[r2SCAN+rVV10] calcium chromate(VI) (No. 141): density ρ = 3.22 g/cm3, formation energy ΔEcp relative to the most competing phases = -167 meV per atom, atomization energy per atom = 5.46 eV per atom; vs lab value: density 3.12 g/cm³